r²SCAN run on Rb2PbBe2F8 (R-3m) finished: electron density of states mass = 3.3 m_e, effective density of conduction states at 300 K = 1.5e+20 per cm³, distance to the next conduction band = 0.79 eV, hole mass = 5.9 m_e, hole density of states mass = 14 m_e, effective density of valence states at 300 K = 1.3e+21 per cm³
r2SCAN+rVV10 run on Rb6SbO5Cl (F-43m) finished: electron density of states mass = 0.47 m_e, effective density of conduction states at 300 K = 8e+18 per cm³, distance to the next conduction band = 1.97 eV, hole mass = 43 m_e, hole density of states mass = 42 m_e, effective density of valence states at 300 K = 6.7e+21 per cm³
r2SCAN+rVV10 run on KLiNbBr6 (C2/c, no. 15) finished: electron density of states mass = 6.9 m_e, effective density of conduction states at 300 K = 4.6e+20 per cm³, distance to the next conduction band of its spin = 0.00 eV, distance to the conduction bottom of the other spin = 0.47 eV, hole mass = 5.2 m_e, hole density of states mass = 4.6 m_e
r2SCAN+U run on Cu7V6O19 (P-1, no. 2) finished: electron density of states mass = 8.9 m_e, effective density of conduction states at 300 K = 6.7e+20 per cm³, distance to the next conduction band of its spin = 0.28 eV, distance to the conduction bottom of the other spin = 0.01 eV, hole mass = 9.1 m_e, hole density of states mass = 7.4 m_e